DFT results

1. β-gold monoselenide, mercury replacing gold (4-fold site), 1/16 substitution: PBE+D3 density of states within about 0.4 eV of the Fermi energy 0.235 states/eV per atom
2. BiSbMnFeO₆ (space group R3): LDA (remark: doubtful) density of states within about 0.4 eV of the Fermi energy 0.361 states/eV per atom, DOS spin polarization near EF -82.29 %
3. HfZr2CrN4 (space group R3m), Co substituting for Cr, 1 in 4: LDA density of states within about 0.4 eV of the Fermi energy 0.304 states/eV per atom, DOS spin polarization near EF -21.59 %, net spin magnetization integrated over the cell 8.862 μB, maximum site-projected spin moment 2.084 μB
4. SiC (space group P63/mmc): PBEsol (remark: doubtful) density of states within about 0.4 eV of the Fermi energy 0.095 states/eV per atom
5. Sr₄Sn₂BiSbP₄ (space group I4mm): PBE+D3(BJ) density of states within about 0.4 eV of the Fermi energy 0.259 states/eV per atom, mixing energy relative to Sr₂SnBiP₂ and Sr₂SnSbP₂ in the P4mm structure 0.439 meV atom⁻¹
6. Ge₂SiC (space group R3m), aluminum replacing silicon, 1/7 substitution: GFN1-xTB (tight binding) density of states within about 0.4 eV of the Fermi energy 0.197 states/eV per atom
7. CoAg (space group R3̄m): PBEsol density of states within about 0.4 eV of the Fermi energy 1.127 states/eV per atom, DOS spin polarization near EF -73.23 %, maximum site-projected spin moment 1.773 μB
8. TaWMoN₃ (space group P3m1): PBEsol density of states within about 0.4 eV of the Fermi energy 0.465 states/eV per atom
9. HfTi3Si8 (space group Amm2), In substituting for Si (next to 2 Hf, 6 Si and 4 Ti), 6.25% In: LDA density of states within about 0.4 eV of the Fermi energy 0.299 states/eV per atom
10. Si₄GeC₃ (space group P4̄3m), arsenic replacing germanium, 1/4 substitution: PBEsol density of states within about 0.4 eV of the Fermi energy 0.053 states/eV per atom
11. δ-molybdenum mononitride (space group P6₃mc): r2SCAN density of states within about 0.4 eV of the Fermi energy 0.375 states/eV per atom
12. Pd (space group Fm-3m), neutral C interstitial, 27-atom cell: PBEsol (remark: doubtful) density of states within about 0.4 eV of the Fermi energy 1.324 states/eV per atom